{"formula": "Zr2TiO6", "sg": "P42/mnm", "xc": "r²SCAN", "volume per atom [Å^3/atom]": 12.0}
{"formula": "TbYSb2", "sg": "P4/mmm", "case": "H interstitial defect", "xc": "r2SCAN+rVV10", "E_b of one added H atom [eV]": -0.98, "volume change on inserting one H atom [Å³]": 0.9}
{"formula": "Ca4Ni3O10", "sg": "Pbca", "xc": "HSE", "calculated direct band gap [eV]": 0.66}
{"formula": "Ba16CaPt7O24(100) surface", "sg": "Amm2", "xc": "r²SCAN", "surface energy σ [J/m^2]": 0.52}
{"formula": "ThAl3", "sg": "P63/mmc", "observed": "band gap = 0 eV (a metal, no gap)", "xc": "r²SCAN", "calculated VBM–CBM gap [eV]": 0.00}
{"formula": "Zr7N9", "sg": "C2/m", "xc": "r²SCAN", "K_0 [GPa]": 239}
{"formula": "HfZrIr2Sb2", "sg": "P-4m2", "xc": "r²SCAN", "volume per atom [Å^3/atom]": 21.0}
{"formula": "SrMg2As2", "sg": "P-3m1", "xc": "r2SCAN, without spin-orbit coupling, over all directions", "average electron effective mass [m_0]": 0.39}
{"formula": "V2CN", "sg": "P63/mmc", "xc": "r²SCAN", "K_0 [GPa]": 314}
{"formula": "ReN2H", "sg": "P63mc", "xc": "r2SCAN+rVV10", "K_0 [GPa]": 181}
{"formula": "titanium triselenide", "sg": "P21/m", "xc": "r²SCAN", "volume per atom [Å^3/atom]": 22.6}
{"formula": "Hf3GeSi5(001) surface", "sg": "Cmcm", "xc": "r²SCAN", "E_vac − E_F [eV]": 4.30}
{"formula": "Nd3BeAlS7", "sg": "P63", "case": "(10-11) surface", "xc": "r²SCAN", "remark": "may be polar", "surface energy σ [J/m^2]": 0.64}
{"formula": "Ti5Si3C", "sg": "P63/mcm", "xc": "r²SCAN", "shear modulus [GPa]": 120, "Young's modulus (Y) [GPa]": 288}
{"formula": "CdInAsTe", "sg": "Pmc21", "xc": "HSE", "calculated direct band gap [eV]": 0.56, "calculated SOC-corrected band gap [eV]": 0.35}
{"formula": "HfTeCl3", "sg": "P2/c", "xc": "r²SCAN", "calculated VBM–CBM gap [eV]": 1.61}